Computed values

We ran HSE on a neutral vacant La site (next to 3 As and 3 Sb) in La6Sb3As2Te (C2/m) (36-atom host supercell) and found that its mean density of states in a window of roughly ±0.4 eV centred on E_F is 0.152 states/eV per atom.